Calculated properties

1. AlC₂GaTa₄ (P6̄m2): PBEsol near-Fermi-level density of states (DOS, window half-width ≈ 0.2 eV) 0.349 states/eV per atom, G_VRH 129.5 GPa, aggregate Young's modulus Y (VRH) 321.9 GPa, second-order elastic constant C11 360.8 GPa, second-order elastic constant C12 116.4 GPa, second-order elastic constant C13 145.7 GPa
2. Ag₈MgSr₃ (Cm), neutral vacant Ag site (Va_Ag) (site 2 of 4), cell size N_atoms = 36: PBEsol near-Fermi-level density of states (DOS, window half-width ≈ 0.4 eV) 0.498 states/eV per atom
3. AlCa₂Si, thin (010)-oriented layer, thickness t ≈ 11 Å (ordered-cell indices), Zr substitution at the outermost Ca sites: HSE06 work function φ 4.10 eV
4. BrEuH (100) (P4/nmm), 6.1 Å thin film: HSE06 electron affinity 1.56 eV
5. Hf3Fe2In (P4/mmm): PBEsol E_form -0.29 eV atom⁻¹
6. Ag₂PbTe₃ (Cm): r2SCAN atomic volume 34.6 Å^3/atom
7. AlO₃Sc perovskite, substitutional Ta impurity at the Al site (Ta_Al), sublattice concentration 1/8: WC calculated largest gap near EF 3.444 eV, calculated ε(lowest unoccupied) − ε(highest occupied) 0.490 eV
8. Ba₃Fe₂MgO₉ (P3̄m1), substitutional Co impurity at the Fe site (Co_Fe), sublattice concentration 1/6: r2SCAN cell parameter a 5.608 Å, lattice constant c 6.891 Å, mean dopant-site bond length (CN = 6) 2.053 Å, relative change in volume per atom 1.758 %